Computed values

We ran ωB97M-V/SMD//B3LYP-D4 on the cleavage of the Si-N bond in Si(OH)3-NHSi(OH)3 (a Si3N4 model cluster) by aqueous F⁻ (3 additional explicit water molecules, 1 M etchant, associative mechanism) (remark: this method missed its lab check) and found that its electronic complexation energy (reactant complex minus separated reactants) is -80.1 kJ/mol, its electronic energy of transition state 1 (silicon–fluorine bond formation) referenced to the infinitely separated reactants is -51.8 kJ/mol, its electronic energy of intermediate 1 (adduct) referenced to the infinitely separated reactants is -73.3 kJ/mol, its electronic energy of TS2 (H transfer) relative to the separated reactants is -31.5 kJ/mol, its ΔE_el(separated reactants → adduct IM2) is -79.0 kJ/mol and its ΔE‡_elec (separated reactants → TS3, Si–N bond rupture with H transfer) is -56.5 kJ/mol. When an O atom (bonded to 3 Zn; to 4 Zn without the defect; 2.96 Å from the defect) at interstitial H (charge -1; as H on metal; nearest metals Zn at 1.6 Å, Zn at 1.6 Å, Zn at 2.6 Å, Zn at 2.8 Å and Zn at 3.5 Å) in amorphous Ga-Zn oxide (Ga:Zn = 1:2) is calculated with DFT-r2SCAN (remark: not checked against measurements; a learned potential made the glass; usually not the lowest form at this charge; includes a lasting rearrangement of the glass; without the cell's charged background, about 0.2 eV higher per unit of positive charge; with the core hole its sign may differ), the O 1s XPS binding energy shift (initial-state approximation) referenced to the mean of all O sites in the defect-free film is -0.57 eV and the initial-state chemical shift of the O 1s XPS binding energy from the same atom's defect-free value is -0.51 eV. We ran optB88-vdW//rev-vdW-DF2 on scission of surface-bound CCHCHCHCHCO into surface-bound CHCHCHCHC and CO on Rh(111) (remark: the same calculation in rev-vdW-DF2 missed its lab check) and found that its reaction barrier measured from the adsorbed reactant is 0.78 eV. We ran DFT-HSE06 on Cu on Al's site in α-Al2O3 (R-3c) (charge +1, spin 1/2, about C1 symmetry, nucleus: O with 3 Al at 1.87 to 1.99 Å and 1 Cu at 1.96 Å, 1.96 Å from the atom with the most spin) and found that its smallest-magnitude principal value of the ¹⁷O hyperfine tensor is -11.7 MHz, its intermediate-magnitude principal value of the ¹⁷O hyperfine tensor is -11.9 MHz, its largest-magnitude principal value of the ¹⁷O hyperfine tensor is -75.1 MHz and its core-polarization contribution to the ¹⁷O isotropic hyperfine coupling constant is 16.9 MHz. When monoclinic (P21/c) HfO2 with Ce on 6.25% of the cation sites (clamped to the polar phase's (001) plane at +3% biaxial strain, in its own lowest orientation, one quasi-random Hf30Ce2O64 cell) is calculated with DFT (LDA) (remark: not checked against measurements), the smallest pseudocubic lattice constant is 5.058 angstrom, the intermediate axis length of the pseudocubic unit cell is 5.156 angstrom and the longest pseudocubic lattice constant is 5.356 angstrom. We ran DFT-HSE06 on nitrogen incorporated on the oxygen sublattice in low quartz (SiO2) (charge +1, spin 1, about C1 symmetry, nucleus: N with 2 Si at 1.80 to 1.81 Å, part of the defect and with the most spin) (remark: HSE06, which gave the structure, may spread the hole too far) and found that its smallest-magnitude principal value of the ¹⁴N hyperfine tensor is -16.9 MHz, its ¹⁴N HFC principal value A_ii (second largest in magnitude) is 48.4 MHz, its A(¹⁴N) principal value (largest in magnitude) is 49.5 MHz and its part of the ¹⁴N hyperfine constant a_iso due to core-electron spin polarization is -43.3 MHz. We ran HSE06 on r²SCAN geometries on an O atom (bonded to 2 In, 1 Ga and 1 Zn; 2.79 Å from the defect) at an O vacancy holding one H (charge -1; as H on metal; the missing O was bonded to 1 Ga and 2 Zn; nearest metals In at 1.6 Å, In at 1.8 Å, Zn at 1.9 Å, Zn at 3.5 Å and In at 3.6 Å) in amorphous oxide with a metal composition of In:Ga:Zn = 5:1:3 (remark: such values missed their lab check; a learned potential made the glass; it may ionize in a larger cell; metals trap two of the electrons, and in HSE06 such forms are almost never as stable as charge +1) and found that its ¹⁷O NMR quadrupolar coupling parameter C_Q is 3.57 MHz. We ran HSE06 on r²SCAN geometries on an In atom (bonded to 5 O; 3.27 Å from the defect) at interstitial H (charge -1; as H on metal; nearest metals In at 1.8 Å, In at 2.0 Å, Ga at 3.2 Å, In at 3.3 Å and Zn at 3.5 Å) in amorphous oxide with a metal composition of In:Ga:Zn = 10:1:1 (remark: such values missed their lab check, which had only other elements; a learned potential made the glass; usually not the lowest form at this charge) and found that its ¹¹⁵In nuclear quadrupole coupling constant (C_Q) is 199 MHz. We ran PBE0-D3(BJ)//ωB97X-D3(BJ) on the gas-phase dissociative electron attachment e⁻ + GaCl(OH)2 → Ga(OH)2 + Cl⁻ (remark: not checked against measurements) and found that its minimum energy thermochemically required for the reaction at 0 K is 0.69 eV. When manganese incorporated on the silicon sublattice in 4H-SiC (P6_3mc) (4H polytype, charge +1, spin 1, on the hexagonal site of Si, about C3v symmetry, nucleus: Mn with 4 C at 1.91 to 1.92 Å, part of the defect and with the most spin) is calculated with PBEsol on HSE06 geometries (remark: may be spin-contaminated), the net spin within the atom's Voronoi cell is 2.035 electrons. When gaseous CrO2Br⁻ (triplet, anion of: bromodioxochromium) is calculated with ωB97X-D3(BJ), the Hirshfeld charge q(Cr) is 0.46 e, the Hirshfeld (stockholder) charge of each O atom is -0.52 e, the Hirshfeld charge q(Br) is -0.43 e, the Hirshfeld spin population ρ_spin(Cr) is 2.05, the Hirshfeld spin population ρ_spin of each O is -0.05 and the Hirshfeld spin population ρ_spin(Br) is 0.05. We ran DFT-HSE06 on polar orthorhombic (Pca21) ZrO2 with Gd on 6.25% of the cation sites, Sc on 6.25% of the cation sites and compensating vacancies on 3.12% of the O sites (stress-free, one quasi-random Zr28Gd2Sc2O62 cell) (remark: not checked against measurements; a more distorted form of the stress-free polar phase is lower) and found that its orientationally averaged ε_∞ is 4.56. When the gas-phase ion-pair formation e⁻ + SiI(OMe)3 → SiI(OMe)2⁻ + OCH3⁺ (rearranged) + e⁻ is calculated with B2GP-PLYP-D3(BJ)//ωB97X-D3(BJ) (remark: not checked against measurements), the minimum energy thermochemically required for the reaction at 0 K is 9.98 eV. When the reaction Ti(NH3)(Cp)* → Ti(NH3)* + (Cp)* on N/Ti-terminated TiN(100) is calculated with rev-vdW-DF2 (remark: this method missed its lab check), the reaction barrier measured from the adsorbed reactant is 1.99 eV. When a Ga atom (bonded to 4 O at 1.80 to 1.89 Å; 6.4 Å into the amorphous InGaZnO4 from the interface) in a stack of amorphous InGaZnO4 with an amorphous SiO2 overlayer (model #2) is calculated with DFT-HSE06 (remark: one small model of the interface), the IAO atomic charge of gallium in the electronic ground state is 1.02 e. When the reaction MgCl* + F* + SiCl4(g) → MgCl2* + SiFCl3(g) at a top Mg atom (originally bonded to 5 F) on MgF2 (110) (1.58 nm^2 surface supercell) is calculated with r²SCAN+rVV10 (remark: not checked against measurements; a state may be metastable), the reaction energy of ligand uptake is -0.28 eV. We ran RPBE on r²SCAN geometries on vacancy-mediated migration of cobalt in MoC (P-6m2) (on the Mo sublattice, in a pair with one Mo vacancy) (remark: not checked against measurements; activation energies built on it missed their lab check) and found that its barrier to migration parallel to the (001) plane is 2.69 eV, its upper bound on the migration barrier for three-dimensional diffusion is 3.16 eV and its highest saddle-point energy for solute jumps, relative to the most stable solute–vacancy pair is 2.09 eV. We ran harmonic transition-state theory on r²SCAN+rVV10//rev-vdW-DF2 on the reaction AlH(dmap)* → AlH* + dmap* on Al-terminated θ-CuAl2(001) (dmap: 1-dimethylamino-2-propoxide) (remark: the same calculation in rev-vdW-DF2 missed its lab check on barriers; DFT didn't follow the whole path) and found that its log10(k_1/s⁻¹), forward step, T = 200 °C is -2.7, its log10(k_1/s⁻¹), forward step, T = 300 °C is 0.0, its log10(k_1/s⁻¹), forward step, T = 400 °C is 1.9 and its log10 of the site-normalized backward rate constant in s⁻¹ at unit coverages, 300 °C is 0.7. We ran RPBE//r²SCAN+rVV10 on the reaction HCl(g) → HCl(surface, split or whole) on hydroxylated β-Ga2O3(010), with 5.8 terminal OH and 5.8 bridging OH per nm², after adsorbing 4.4 HCl per nm² (1.37 nm² cell) (remark: not checked against measurements) and found that its mean differential reaction energy over the range from zero to this coverage is -0.47 eV and its mean reaction energy between 2.9 nm⁻² and this coverage is -0.12 eV. When an isolated system of one neutral aluminum atom and one neutral yttrium atom (unrestricted formalism, lowest electronic state obtained) is calculated with scalar-relativistic r²SCAN (remark: spin-contaminated, so the true ground state's may differ), the net unpaired electron count at an internuclear distance of 2.4 Å is 2. When NH3 attack on a WO2(OH)-OWO2OH cluster representing WO3 with W–O bond rupture in aqueous medium (pathway with the entering group first bound to the metal, at 1 M etchant with 3 more explicit waters) is calculated with LC-ωPBE-D3(BJ)/SMD//B3LYP-D4 (remark: this method missed its lab check; the change with temperature is unreliable; the metal has fewer neighbors than in many solids, so may react far more easily than its film; the metal may hold too few waters; ωB97M-V's barriers on metals are below measured ones; forms with a further bridge, which can be much lower, were left out), the log10 of the pseudo-first-order Eyring rate constant per bond in s⁻¹ at 80 °C and 1 mol/L etchant is 1.9. We ran scalar-relativistic r²SCAN on an isolated system of one neutral niobium atom and one neutral tungsten atom (CM-frame energies, classical scattering off the repulsive wall of the lowest electronic state found) (remark: not checked against measurements) and found that its momentum-transport cross section for collisions at 100 eV is 4.65 Å², its momentum-transport cross section for collisions at 300 eV is 3.18 Å², its momentum-transport cross section for collisions at 1000 eV is 1.89 Å² and its momentum-transport cross section for collisions at 3000 eV is 1.06 Å². When the cleavage by aqueous H3PO4 of the Si–N bond of Si(OH)2-NH in cyclic Si(OH)2NH(SiH2NH), a cluster model for silicon nitride (3 additional explicit water molecules, 1 M etchant, associative mechanism) is calculated with ωB97M-V/SMD//B3LYP-D4 (remark: this method missed its lab check; rough, as its top isn't a saddle; ωB97M-V's Si-N barriers are far below those from measured etch rates), the gas-phase electronic component of the free-energy barrier at 25 °C is -88.0 kJ/mol, the continuum solvation term of the activation Gibbs energy ΔG‡ at 25 °C is 30.1 kJ/mol, the ZPE correction to the activation free energy at 25 °C is 12.4 kJ/mol, the thermal enthalpy contribution to the Gibbs free energy of activation at 25 °C is -3.9 kJ/mol and the entropy correction (-TΔS) to the Gibbs activation energy at 25 °C is 60.6 kJ/mol. When gaseous Al(allyl)3 is calculated with PBE0-D3(BJ), the molecular dipole is 0.37 D, the highest occupied molecular orbital (HOMO) energy is -6.28 eV, the computed HOMO-LUMO energy gap is 5.38 eV, the zero-point vibrational correction is 551.4 kJ/mol, the standard entropy S° at 298 K is 474 J/(mol K) and the harmonic IR peak position of the most intense band is 902 cm^-1.